## silicon-assisted abstraction MoO2Cl2* + Si* → MoO2Cl* + SiCl* on Mo(110) precovered with 10.7 Si per nm², 1.12 nm² cell
RPBE//rev-vdW-DF2 results
remark: the surface itself rearranges; the clean surface's value is doubtful
ΔE_a,app (covered − clean), with gas-phase reference states: 1.84 eV